{"compound": "AsBiCdCs2Sr", "space_group": "#26", "method": "HSE06 with spin-orbit coupling", "E_g (HSE06+SOC) [eV]": 0.42, "VBM spin splitting (HSE06) [meV]": 112, "linear spin-splitting coefficient at the valence band maximum (HSE06) [eV Å]": 2.69, "Rashba-like share of the spin pattern at the top of the valence band (HSE06 hybrid functional) [%]": 51, "uniaxial share of the spin texture around the valence band maximum, calculated with HSE06 [%]": 100, "overall single-axis fraction of the VBM spin texture (HSE06) [%]": 100}
{"compound": "SnC2NH8I2Br", "space_group": "P1", "method": "HSE06 with spin-orbit coupling", "E_g (HSE06+SOC) [eV]": 1.09, "VBM spin splitting (HSE06) [meV]": 9, "linear spin-splitting coefficient at the valence band maximum (HSE06) [eV Å]": 0.55, "Rashba-like share of the spin pattern at the top of the valence band (HSE06 hybrid functional) [%]": 69, "uniaxial share of the spin texture around the valence band maximum, calculated with HSE06 [%]": 72, "overall single-axis fraction of the VBM spin texture (HSE06) [%]": 72}